First-principles data

Compound	Case	Method	Remark	Result
fully H-covered Si(111) surface (one terminal H per first-layer Si)	band of the bend of SiH bonded to three Si (mixed with the symmetric Si-C stretch of CH3 bonded to Si; 9 modes per cell) at the reacting site after the step Si-H* + SiMe3(NMe2) → Si-SiMe3* + HNMe2, cell area 1.2 nm²	PBEsol	not checked against measurements; the product may have lower forms; rough, from few k-points	absolute IR intensity A per cell (E ∥ surface, both directions summed) 2400 km/mol
amorphous SiO2 with 4.1 OH per nm²	band of the antisymmetric Si-O stretch of O bonded to two Si (mixed with the Si-O stretch of OH bonded to Si; the lower in wavenumber of 2 such; one mode per cell) at the reacting site after the step O-H* + O-SiMe2(NMe2)* → (O)2SiMe2* + HNMe2 (earlier: SiMe2(NMe2)2 binds at O-H and loses NMe2 as HNMe2), 1.5 nm² cell	r²SCAN+rVV10	not checked against measurements; one small patch, and a learned potential made the glass; the product may have lower forms	per-cell infrared absorption intensity for light polarized normal to the surface 0.3 km/mol